Computed values

Q: What does PBE+D3(BJ) give for hexagonal BiVS4 [P-6m2]?
A: The lattice constant a is 3.414 Å, the lattice constant c is 11.88 Å, the density is 5.373 g/cm³, the mean distance to the nearest neighbour is 2.567 Å, the shortest distance from S to its first shell of neighbours is 2.421 Å and the longest distance from S to its first shell of neighbours is 2.714 Å.

Q: What does PET-OMat-S (machine-learned potential) give for Ca2TiVO6 [P4/mmm]?
A: The volume is 11.6 Å³/atom.

Q: What does DFT (PBE) give for orthorhombic Pb2ZrTiO6 [Amm2]?
A: The formation energy is -2.43 eV/atom.

Task: estimate the DFT (PBEsol) result for BaSnGe3O9 [P-6c2] (+1.2% biaxial strain in the (10-10) plane).
Answer: mean electron effective mass 0.37 m_e

Task: estimate the PET-OMat-S (machine-learned potential) result for Pt2CuIn [P4/mmm] (+2% uniaxial strain along [100], other dimensions held).
Answer: energy relative to the unstrained cell 4.556 meV/atom and uniaxial stress, positive in tension 4.396 GPa

Q: What does AM05 give for triclinic HgV2P4O14 [P-1] (-2% biaxial strain parallel to (010)) (remark: doubtful)?
A: The energy relative to the unstrained cell is 3.607 meV/atom and the mean in-plane stress, positive in tension is -2.438 GPa.

Q: What does MACE-MPA-0 (machine-learned potential) give for trigonal InBN2 [P3m1]?
A: The elastic constant C11 is 74.43 GPa, the elastic constant C12 is 314.0 GPa, the elastic constant C13 is 94.12 GPa, the elastic constant C33 is 473.1 GPa and the elastic constant C44 is 71.83 GPa.

Q: What does DFT (PBEsol) give for Rh2As [Fm-3m]?
A: The bulk modulus is 213 GPa.